Compound	Space group	System	Method	Remark	Result
gaseous AlMe2(SiCl3)	-	name: dimethyl(trichlorosilyl)aluminium	binary-encounter-Bethe (BEB) theory on G0W0 levels//ωB97X-D3(BJ)	not checked against measurements	electron-impact ionization rate coefficient (Maxwellian electrons, kT = 2 eV) 5e-16 m³/s; electron-impact ionization rate coefficient (Maxwellian electrons, kT = 3 eV) 4.6e-15 m³/s; electron-impact ionization rate coefficient (Maxwellian electrons, kT = 5 eV) 3.2e-14 m³/s; electron-impact ionization rate coefficient (Maxwellian electrons, kT = 10 eV) 1.7e-13 m³/s
an extra B atom in amorphous WSi2	-	in one cell, at the most stable site, with nearby atoms Si 1.99, Si 2.03, Si 2.04, Si 2.14, W 2.27, W 2.29 Å away	r2SCAN meta-GGA	a learned potential made the glass	Bader charge of B -1.90 e; rough partial volume of B 6.4 Å³; largest displacement of a host atom (one of Si) 1.08 Å
CH3NH2 adsorbed on Si-terminated Mo5Si3(110)	-	-	detailed balance with unit sticking on rev-vdW-DF2	this method missed its lab check on binding energies	log10 of the desorption rate constant in s⁻¹ (200 °C) 6.0; log10 of the desorption rate constant in s⁻¹ (300 °C) 7.8; log10 of the desorption rate constant in s⁻¹ (400 °C) 9.1
baddeleyite (zirconia)	-	F-for-O substitution, oxygen site having 3 zirconium neighbours, mean distance 2.09 Å, excess of spin-up over spin-down worth 0 μB at charge +1 and 1 μB at charge 0	DD-r2SCAN	-	mass-weighted displacement ΔQ between the charge states (+1/0) 1.68 amu^½ Å; largest displacement of an atom between the charge states (+1/0) 0.19 Å
ordered Hf0.5Zr0.5O2	Pc	La-for-Zr substitution neighboring a N-for-O substitution, polar orthorhombic phase, Hf and Zr in alternate (001) planes, charge +1, spin 1/2, on the O site with 2 Hf and 2 Zr at a mean 2.19 Å, about C1 symmetry, nucleus: La with 7 O at 2.26 to 2.73 Å and 1 N at 2.67 Å, part of the defect, 2.67 Å from the atom with the most spin	DD-PBE0 on HSE06 geometries	-	net spin on the atom (in its Voronoi cell) 0.003 electrons
monoclinic HfO2	P21/c	Zr on Hf's site next to a vacancy of O, charge -1, spin 1/2, on the O site with 4 Hf at a mean 2.20 Å, about C1 symmetry, nucleus: Hf with 6 O at 2.05 to 2.25 Å, 3.36 Å from the atom with the most spin	HSE06 hybrid DFT	-	net spin on the atom (in its Voronoi cell) 0.072 electrons; net s spin on the atom (in its PAW sphere) 0.001 electrons; net p spin on the atom (in its PAW sphere) 0.002 electrons; net d spin on the atom (in its PAW sphere) 0.041 electrons
(V_N + F) near the interface of Al0.25Ga0.75N(0001) with overlying Al2O3	-	1.5 Å into the Al0.25Ga0.75N from its (0001) gallium-face interface with Al2O3 (interface 1)	r2SCAN meta-GGA	one site in one model; a metastable level in HSE06; the same calculation in HSE06 missed its lab check	transition level above valence band of Al0.25Ga0.75N (+2/+1) 2.20 eV; transition level above valence band of Al0.25Ga0.75N (+1/0) 1.61 eV
F hopping along the Ir/TiN coincidence interface (Ir(111) ∥ TiN(111), Ti-terminated)	-	commensurate 16:13 interface supercell, rotated 13.9°, TiN strained 0.8%/0.8%	RPBE	the same calculation in r2SCAN missed its lab check; an idealized interface	activation energy including any defect formation (along [-101]) 2.02 eV; activation energy including any defect formation (along [1-21]) 2.02 eV
bare Ag(111) surface	-	ordered monolayer of the alkyne C14H26 (R-C≡CH → RCC* + ½ H2, R = dodecyl), 5.56 molecules/nm², 2 per cell	optB88-vdW on rev-vdW-DF2 geometries	not checked against measurements; noisy by about 0.05 eV	work function of the uncoated surface 4.79 eV
gas-phase ligand exchange MoOCl4 + Al(N(CH3)2)3 → MoO(N(CH3)2)Cl3 + Al(N(CH3)2)2Cl	-	-	ωB97X-D3(BJ) (ωB97X-V for some structures)	-	activation entropy at 298 K and 1 bar (from separated reactants, singlet path) -211.2 J/(mol K); zero-point contribution to the activation enthalpy (from separated reactants, singlet path) 5.6 kJ/mol
tetragonal SrTiO3	I4/mcm	Mg on Ti's site next to a vacancy of O, charge +1, spin 1/2, on the O site with 4 Sr and 2 Ti at a mean 2.49 Å, about C1 symmetry, nucleus: Sr with 11 O at 2.60 to 2.84 Å, 2.6 Å from the atom with the most spin	PBEsol on HSE06 geometries	this charge is never the stable one; some of the distortion may be the host's own	quadrupole coupling eQVzz/h of ⁸⁷Sr -28.9 MHz; net spin on the atom (in its Voronoi cell) -0.002 electrons
reaction Ni(CH2CHCH2)(Cp)* → Ni(CH2CHCH2)* + (Cp)* on Al/Ni-terminated NiAl(110) precovered with 2.1 CH3CH(CH2)CH3 per nm²	-	supercell area of 0.94 nm²	rev-vdW-DF2	this method missed its lab check on clean surfaces' barriers; DFT didn't follow the whole path; the clean surface's value is doubtful; it binds differently on the clean surface	energy of the transition state less that on the clean surface, both relative to the gas -0.53 eV
C (carbon)	Fd-3m	substitutional N neighboring substitutional N, charge 0, D3d symmetry, atom: one of the defect's two N, with 3 C as neighbours	HSE06 at r2SCAN's lattice	-	single-atom (Einstein) wavenumber (stiffest axis, with all other atoms held) 1030 cm-1
the reaction RuH2(PF3)4* → RuH2(PF3)3* + PF3* on Ru(0001) precovered with 7.5 O per nm²	-	1.59 nm² cell	r2SCAN+rVV10//rev-vdW-DF2	the same calculation in rev-vdW-DF2 missed its lab check on clean surfaces' barriers; an earlier saddle may be higher; further bonds break past the saddle	energy of the transition state relative to the gas-phase reactant -1.53 eV
Ir(111), with a quarter layer of O in fcc hollows (2×2)	-	C atom (bonded to 3 H and N; C-N 1.46 Å; one of 3 alike) of intact adsorbed Al(NMe2)3, coverage 0.98 per nm²	RPBE ΔSCF on r2SCAN+rVV10 geometries	not checked against measurements	core-level C 1s binding-energy shift (relative to C bonded to 3 H and N in gaseous Al(NMe2)3, after adding the adsorbate-free surface's work function) -0.10 eV
CH3CH2OH adsorbate on the Mo(110) slab with a pre-existing adlayer of 2.3 Cp rings/nm²	-	supercell area of 1.75 nm²	rev-vdW-DF2	this method missed its lab check on clean surfaces; the clean surface's cell may differ in width	change in adsorption energy from the clean surface (positive if weaker) 0.15 eV
polar Pca2_1 HfO2(001) slab between the (110) faces of two tungsten electrodes shorted together	-	8 cation planes thick, bcc W strained to fit the film, abrupt single-domain model, polarization counted from cubic fluorite, polarized from bottom to top, with one O moved from the film's outermost layer into the electrode at the top interface, one per 79 Å², neutral cell, planes counted from the interface that the polarization points away from	r2SCAN+rVV10	not checked against measurements	defect-induced band shift relative to the Fermi level in cation plane 7 -0.14 eV; defect-induced band shift relative to the Fermi level in cation plane 8 -0.06 eV
GaAs (gallium arsenide)	F-43m	Ti substituting for Ga at the As core of a 30° Shockley partial, Burgers vector 1/6⟨112⟩, line along ⟨110⟩, glide plane (111), core structure: glide set, with its core atoms paired along the line, one defect per 16.0 Å of line	dielectric-dependent r2SCAN hybrid on r2SCAN geometries	the same calculation in r2SCAN missed its lab check in Si; includes the potential of a charged line, which depends on the cell	binding energy to the dislocation (positive if they attract, Fermi level at mid-gap, charge -2 at the core and 0 in the bulk) 0.55 eV
Ge-Ge bond cleavage by HF in the germanium cluster model Ge(GeH3)(OH)F-GeH3 in water	-	associative pathway, 3 additional explicit waters, etchant concentration 1 mol/L	ωB97M-V/SMD//B3LYP-D4	this method missed its lab check; in ωB97M-V/SMD it lies below a neighboring minimum, so is no barrier from that side	Gibbs energy of the first transition state relative to the separated reactants (Ge-F forms and H transfer, 25 °C) 29.6 kJ/mol; Gibbs energy of the third transition state relative to the separated reactants (H transfer, 25 °C) 124.3 kJ/mol
non-crystalline As2Se3	-	reaction Se-Se + HCl → Se-Cl + H-Se of one molecule with one Se-Se bond, d(Se–Se) = 2.36 Å, site selected for a low-lying TS, attacked Se (1 Se + 1 As), leaving Se (1 Se + 1 As, at 99° to the bond)	PBE0-D3(BJ) on r2SCAN+rVV10 geometries	a learned potential made the glass	computed gap of the cell at Γ (before the molecule comes) 2.72 eV; computed gap of the cell at Γ (with the molecule beside it, before it reacts) 2.66 eV; computed gap of the cell at Γ (in the product) 2.66 eV
polar o-HfO2 co-doped on the cation sublattice with La (3.12%) and V (3.12%)	-	zero stress, single Hf30LaVO64 SQS, single domain, axis 1 ∥ long axis, axis 3 ∥ P (fluorite reference)	DFT (PBEsol)	not checked against measurements	elastic constant C11 299 GPa; elastic constant C22 368 GPa; elastic constant C33 361 GPa; elastic constant C23 122 GPa; elastic constant C13 91 GPa; elastic constant C12 116 GPa
gas-phase insertion pathway from Ta(CH3)3Cl2 + SiCl2 to Ta(SiCl2CH3)(CH3)2Cl2	-	-	PBE0-D3(BJ) on a saddle from the learned potential OrbMol-v2	not checked against measurements; DFT didn't confirm this saddle	transition-state electronic energy relative to the separated reactants (singlet path) -19.6 kJ/mol
bare Cu(100)	-	ordered monolayer of the alkyne C8H6 (R-C≡CH → RCC* + ½ H2, R = phenyl), 4.51 molecules per nm², 2 per cell	BEEF-vdW on rev-vdW-DF2 geometries	not checked against measurements	reaction energy per molecule (from the uncoated surface and the gas, negative if favourable) -0.78 eV; work function of the uncoated surface 4.73 eV
amorphous multicomponent oxide with In, Ga and Zn cations in a mole ratio of 1:4:1	-	In atom (neighbours O at 2.03, 2.09, 2.14, 2.24 and 2.46 Å; nearest metal Ga at 3.19 Å; 2.17 Å from the defect) at an O vacancy with one H 2.3 Å away (charge 0; as H on metal; the missing O was bonded to 1 In and 2 Ga; the metals nearest to the vacant site are Ga at 1.7 Å, Ga at 2.0 Å, In at 2.2 Å, Zn at 3.1 Å and Ga at 3.2 Å)	r2SCAN meta-GGA	not checked against measurements; a learned potential made the glass; this method's Ga and In couplings were 30 to 70% too small in two measured radicals; the isotropic part lacks core polarization; this form is never the stable one in HSE06	isotropic ¹¹⁵In hyperfine coupling 215 MHz; principal ¹¹⁵In hyperfine value (smallest in size) 207 MHz; principal ¹¹⁵In hyperfine value (middle in size) 208 MHz; principal ¹¹⁵In hyperfine value (largest in size) 230 MHz
initially adsorbate-free Si(111)-(2×2) with adatoms and rest atoms, bearing 7.8 adsorbed HF per nm²	-	removal of one surface atom as SiF4(g), 1.53 nm² supercell	RPBE//r2SCAN+rVV10	not checked against measurements; a rebuilt layer, which a real surface needn't reach; an upper bound	removal energy (at the easiest site found, with any ligands taken from the surface) 0.56 eV
substitutionally Ce-doped MgZnO2 (Pmc21), Ce_Mg on 3.12% of the Mg sites, 6.6×10²⁰ cm⁻³	-	chemically ordered alloy, periodic neutral impurities, r2SCAN lattice of the undoped host, spin-orbit coupling neglected	TASK on r2SCAN geometries	the same calculation in HSE06 missed its lab check	optical effective mass along a (undoped host with as many electrons in rigid bands) 0.446 m_e; optical effective mass along b (undoped host with as many electrons in rigid bands) 0.473 m_e; optical effective mass along c (undoped host with as many electrons in rigid bands) 0.458 m_e
α-cristobalite SiO2(101) with 4.9 single silanols per nm²	-	band of the O-H stretch of weakly hydrogen-bonded OH bonded to Si (the highest in wavenumber of 3 such; one mode per cell) at the reacting site after the step O-H* + HfI4 → O-HfI3* + HI, 1.6 nm² cell	HSE06-D3(BJ)	the product may have lower forms	mean length of the stretching bonds 0.959 Å
SiH2Cl2* ⟶ SiH2Cl* + Cl* on a 9.2 nm⁻² Cl-precovered, Si-terminated TaSi2(10-12) surface	-	supercell area of 1.53 nm²	r2SCAN+rVV10//rev-vdW-DF2	not checked against measurements; the surface itself rearranges; the layer rearranges into a lower form than its reference; it may split as it lands; the layer rearranges into a higher form than its reference, and a lower one may exist; an adsorbed state may be short-lived; the layer has a lower arrangement that the search missed; may include a further rebuilding of the surface; the layer is metastable	reaction energy (each species adsorbed separately) 1.46 eV
ScF3(100) at its sixfold site	-	ligand transfer F* + HCl → Cl* + HF, which hands Cl to a top Sc atom (originally bonded to 6 F), 1.62 nm² cell	ωB97M-V//r2SCAN+rVV10	not checked against measurements	energy of the most strongly bound state found (relative to the separated reactants) -1.18 eV; reaction energy (from the most strongly bound state found to the separated products) 1.33 eV
cobalt interstitial in amorphous AlN	-	q = +2, midgap Fermi level, mean over the most stable site in each supercell	DD-PBE0 on r2SCAN geometries	not checked against measurements; a learned potential made the glass	solution energy (against a free Co atom) -1.91 eV
C dangling bond (backed by three C, a C on a Si site of the top layer) with added Br near the interface of SiO2 on the polar faces of 4H-SiC (model 4)	-	interface 1 (SiO2 on the silicon face, (0001), of 4H-SiC), 1.1 Å into the 4H-SiC	HISS	one site in one model; the site was built around H, so may be tight; a lower structure may be missing; its depth differs with its charge; not checked against measurements	binding energy (positive if bound) relative to a free Br atom (charge 0 before and after) 1.47 eV; binding energy (positive if bound) relative to a free Br atom (Fermi level at the VBM of 4H-SiC) -0.20 eV; binding energy (positive if bound) relative to a free Br atom (Fermi level at mid-gap of 4H-SiC) 1.47 eV; binding energy (positive if bound) relative to a free Br atom (Fermi level at the CBM of 4H-SiC) 1.47 eV
rutile germanium dioxide	P4_2/mnm	Os-for-Ge substitution, total magnetic moment 3 μB for q = +1 and 2 μB for q = 0	DD-r2SCAN	the spin is unsure; such barriers missed their lab check, and real ones can be far lower	classical capture barrier from the configuration-coordinate curves (electron capture at charge +1) 1.32 eV; Marcus capture barrier (electron capture at charge +1) 1.29 eV; classical capture barrier from the configuration-coordinate curves (hole capture at charge 0) 0.79 eV; Marcus capture barrier (hole capture at charge 0) 0.76 eV